crystal  space group  case  theory  CBM depth below vacuum [eV]
Mg2Cd3SSe4(11-20) surface  R3m, #160  film thickness 8.4 Å  r2SCAN  3.9
sodium lithium zinc selenide NaLiZnSe2  C2/m, #12  (001)-oriented surface, film thickness 7.9 Å  HSE06  2.3
Na3BrI2  I4/mmm  (110) surface, 9.4 Å film  WC  2.3
Rb2LiIrH6  P-3m1  (11-20) surface, 5.9 Å film  LDA  1.1